Computed values

When a (100) surface slab of RuCo2 (~9 Å thick ({10-12} of the parent hexagonal lattice)) is calculated with r2SCAN, the magnetic moment is 1.33 μB/atom.
We ran rev-vdW-DF2 on VZr2NbO8 (I-4) and found that its magnetic moment is 0.17 μB/atom.
We ran PBEsol on MnFe5(100) surface (P2/m) (d_slab = 4.8 Å) and found that its magnetic moment is 1.85 μB/atom.
When a (110) surface slab of CoTi (t ≈ 8 Å, outermost Ti atoms replaced with Al) is calculated with LDA, the magnetic moment is 0.00 μB/atom.
We ran r²SCAN+rVV10 on TiTaO4 (Cmmm) and found that its magnetic moment is 0.13 μB/atom.
We ran r2SCAN on Fe3CoPdNi(010) surface (Cm) (d_slab = 3.6 Å) and found that its magnetic moment is 2.07 μB/atom.
When Fe3Cu (Pm-3m) is calculated with r2SCAN, the magnetic moment is 2.00 μB/atom.
We ran PBE on Ru3Ga(0001) surface (P63/mmc) (d_slab = 4.4 Å) and found that its magnetic moment is 0.00 μB/atom.